{"formula": "NbMoS4", "sg": "No. 164", "xc": "optB88-vdW", "remark": "doubtful: the average over energy may be far from the value at the Fermi level itself, and can even change the other way", "DOS near E_F (about ±0.4 eV) [states/eV per atom]": 0.357}